formula; space group; system; functional; avg. surface energy γs [J/m2]; mean surface stress (fxx + fyy)/2 (tension positive) [N/m]
A15 V3Ge; Pm-3n; (100) surface, ending in V2Ge over V and, on the other side, ending in V over V2Ge; r²SCAN; 2.28; 2.5
Zr6C2O3N; C2/m, No. 12; (001) facet, outermost layer 3 Zr, subsurface C2N and, on the other side, outermost layer 3 O, subsurface 3 Zr; r²SCAN; 1.45; 0.5
LaIrGe; I41md; (101) surface, ending in La over Ir and, on the other side, ending in La over Ge; r²SCAN; 1.21; 0.8
antiperovskite Y3AlC; -; (100) facet, outermost layer Y2C, subsurface YAl and, on the other side, outermost layer YAl, subsurface Y2C; r²SCAN; 1.22; 0.9